* Ca-substituted polar orthorhombic Hf₀.₅Zr₀.₅O₂ with Ca on 3.12% of cation sites and 1.56% of the O sites vacant to compensate it, (001) layer strained biaxially by +2%, random alloy modelled by a single Zr₁₆Hf₁₅CaO₆₃ SQS, no domain walls, long axis as 1 and polarization direction as 3, fluorite taken as the nonpolar reference: DFT-r2SCAN (remark: not checked against measurements) C11 213 GPa, C22 354 GPa, C33 350 GPa, C23 106 GPa, C13 60 GPa, C12 61 GPa
* gas-phase dissociation AlMe3(PH3)⁺ → AlMe2(PH3) + CH3⁺: ωB97M-V//ωB97X-D3(BJ) (remark: not checked against measurements) 0 K dissociation energy 5.21 eV
* one F atom on free-standing monolayer 1H-MoS2 with O in place of one S of the upper face, where it lands from above: RPBE-D3(0) on r2SCAN+rVV10 geometries magnetic moment from the integrated net spin density 1 μ_B
* alpha-quartz silica (space group P3₂21), Se_O, charge +1, spin 1/2, about C1 symmetry, nucleus: O with 2 Si at 1.58 to 1.62 Å, 3.12 Å from the atom with the most spin: DD-PBE0 on HSE06 geometries isotropic ¹⁷O HFCC -2.71 MHz, ¹⁷O dipolar hyperfine coupling T (A∥ = a_iso + 2T) -3.47 MHz, ¹⁷O nuclear quadrupole coupling e²Qq/h -5.45 MHz, Voronoi atomic spin population ρ 0.020 electrons
* clean α-Al₂O₃(0001) surface, C atom (in C4H12NSi; bonded to 3 H and Si; C-Si 1.84 Å) of the adsorbed product of the step SiMe2(NMe2)2 → SiMe2(NMe2)* + NMe2*, coverage = 0.73/nm2: r2SCAN+rVV10 (remark: the product may have lower forms) C-H bond distance 1.09 Å, height along the surface normal, measured from the adsorbate-free slab's topmost heavy atom 2.6 Å
* initially bare Ge(100), with buckled dimers (p(2×2)), after adsorbing 6.3 N per nm², reaction N(g) → N(surface), 1.28 nm² cell: RPBE//r2SCAN+rVV10 (remark: r2SCAN+rVV10 missed its lab check on metals; a rebuilt layer, which a real surface needn't reach) avg. reaction energy, zero to current coverage -4.53 eV
* second transition state in the aqueous cleavage of the Si-Si bond of Si(OSiH3)(SiH3)(OH)-SiH3 (a cluster model of silicon with oxygen) by HF, 3 further explicit waters, etchant at 1 mol/L, associative path; at this point: Si-Si breaks and 3 H transfers: B3LYP-D4/C-PCM interatomic distance r(Si-Si) for the bond to the departing group 3.489 Å, absolute value of the imaginary frequency 67 cm⁻¹
* wurtzite AlN (space group P63mc), B on Al's site next to O on N's site, charge +1, Cs symmetry: DFT-r2SCAN average B–N bond length over 3 bonds to the defect B 1.534 Å, average O–Al bond length over 3 bonds to the defect O 1.837 Å, net μ_spin 0 μ_B
* amorphous In-Zn oxide (In:Zn = 1:3), O atom (of those within 4 Å) whose 1s level changes most at interstitial H (charge -1): HSE06 ΔSCF on r2SCAN geometries (remark: not checked against measurements; a learned potential made the glass; without the cell's charged background, about 0.2 eV higher per unit of positive charge; some sites include a lasting rearrangement of the glass; most sites probably have a lower form) mean O 1s core-level binding-energy shift over 16 sites (relative to the O mean in the defect-free film) -0.33 eV, O 1s binding energy minus its mean over O atoms in the defect-free film, lowest of 16 sites -0.97 eV, maximum ΔEB(O 1s) over 16 sites, referenced to the mean for O in the defect-free film 0.59 eV, mean O 1s binding-energy shift of the 5 sites coordinated by 2 In and 2 Zn, referenced to the mean for O in the defect-free film -0.34 eV, mean O 1s binding-energy shift of the 8 sites coordinated by 1 In and 3 Zn, referenced to the mean for O in the defect-free film -0.20 eV
* SrHfO₃ perovskite with 2 N on O sites and 1 oxygen vacancy per 8 f.u., stress-free P1 structure, lowest-energy arrangement identified: DFT-PBEsol (remark: not checked against measurements) lowest optical phonon frequency ω(Γ) for the 39-atom cell with no LO-TO correction 42 cm⁻¹, highest Γ-point optical phonon frequency (39-atom cell, without LO-TO splitting) 970 cm⁻¹
* Al (space group Fm-3m), free-standing 2.1 nm diameter [111] nanowire, 151 atoms per repeat: PBEsol on rescaled r2SCAN geometries (remark: this method missed its lab check on elements' work functions) Φ 4.12 eV
* cubic platinum (space group Fm3̄m), silicon on the platinum sublattice at the γus configuration for (111) slip by 1/6[112̄]: DFT-r2SCAN Q_Bader(Si), site nearest the fault plane 1.46 e, nearest-neighbour distance of Si at the site closest to the fault plane 2.446 Å, Q_Bader(Si), far from the fault 1.07 e, dNN(Si) far from the fault 2.701 Å, relaxation volume Ω_rel in the bulk-like region distant from the fault -2.9 Å³